Simulation summary

* tetragonal TiTaC2 (space group No. 123): SCAN density of electronic states g(E) within roughly 0.2 eV on either side of the Fermi level 0.283 states/eV per atom, Fermi-surface average of vF 7.172 10⁵ m/s
* LiLu2Pt (space group Fm-3m), on the lattice of LiSc2Pt: GGA-PBEsol density of electronic states g(E) within roughly 0.2 eV on either side of the Fermi level 0.610 states/eV per atom, Fermi-surface average of vF 3.185 10⁵ m/s